Calculated properties

[PBE] LaBi3O2S4 [Pmma]: total magnetic moment per atom = 0.00 μB/atom
[r2SCAN] orthorhombic AlIr2Y6 [Immm]: total magnetic moment per atom = 0.00 μB/atom
[r2SCAN] 211 MAX phase CLu2Sn: total magnetic moment per atom = 0.00 μB/atom
[r²SCAN+rVV10] RaBaFe2O5 [C2]: total magnetic moment per atom = 0.00 μB/atom
[PBE] orthorhombic LuNiP [Pnma]: total magnetic moment per atom = 0.00 μB/atom
[PBE] cubic B6La [Pm-3m]: total magnetic moment per atom = 0.00 μB/atom
[r2SCAN] tetragonal Ce2CoCu3Si4 [P4_2/nnm]: total magnetic moment per atom = 0.00 μB/atom
[r2SCAN] trigonal IrRh4 [P-3m1]: total magnetic moment per atom = 0.00 μB/atom